First-principles data

* IrO4W (I41md): PBEsol average DOS within approximately ±0.4 eV of the Fermi level 0.341 states/eV per atom, DOS spin polarization near E_F 31.19 %, Hill shear modulus 80.51 GPa, Hill-averaged Young's modulus 220.1 GPa, ω_max(Γ) of the simulation cell 736.5 cm-1, maximum spin magnetic moment on a single atom 0.509 μ_B
* Al3Pt2TiW2 (P4mm): PBEsol bulk modulus B_0 193 GPa
* Ga4S2Se3 (C2/m): MACE-MPA-0 (machine-learned potential) Hill shear modulus 24.05 GPa, Hill-averaged Young's modulus 61.78 GPa, Poisson's ratio (Voigt–Reuss–Hill average) 0.284, longitudinal acoustic velocity (polycrystalline average) 4.011 km/s, aggregate shear-wave velocity V_S 2.201 km/s, θ_D from the mean sound velocity 262.5 K
* Pt5GaP (P4/mmm), -1.5% uniaxial strain along [110]: SevenNet-l3i5 (machine-learned potential) atomic volume 15.4 Å³/atom
* Ru4C2SSe (P-6m2): LDA ΔE_f 0.29 eV atom⁻¹
* InO2Rb (R-3m): PBEsol second-order elastic constant C33 169.7 GPa, second-order elastic constant C44 38.75 GPa, Poisson's ratio (Voigt–Reuss–Hill average) 0.282, longitudinal acoustic velocity (polycrystalline average) 5.030 km/s, aggregate shear-wave velocity V_S 2.771 km/s, θ_D from the mean sound velocity 369.9 K
* PdZn3 (P63/mmc): HSE06 atomic volume 14.3 Å³/atom
* delafossite CuInO2 (R-3m), uniaxial [0001] strain of -0.5%: evGW@r²SCAN calculated VBM–CBM gap 2.15 eV
* SnZrS3Se (Cm): PBEsol+SOC calculated VBM–CBM gap 0.00 eV
* AlGaGe2Ta8 (P422): HSE06 atomic volume 16.8 Å³/atom
* Pt2S2Se4Ti (P3m1), biaxial ε_∥ = -1.5%, (0001) plane: rVV10 frequency of the lowest Γ-point optical mode (negative values denote imaginary frequencies) 25.57 cm-1
* B7N4P3 (I-4m2): PBEsol electron band mass 0.32 m0
* Bi3In4N (P-43m): HSE06 (remark: doubtful: it includes the strain energy of another functional's geometry) mixing enthalpy with respect to F-43m InN and F-43m InBi 241.9 meV/atom
* Au2BaHfSSe3 (P1): DD-RSH-CAM calculated VBM–CBM gap 1.79 eV
* BaSrLa2Au4Sn4 (C2/m): PBEsol average DOS within approximately ±0.4 eV of the Fermi level 0.479 states/eV per atom, ω_max(Γ) of the simulation cell 170.1 cm-1
* Ba2Cu2In (Immm): HSE06 (remark: doubtful: this method may have relaxed the cell to another structure than the given one) ΔE_f -0.19 eV atom⁻¹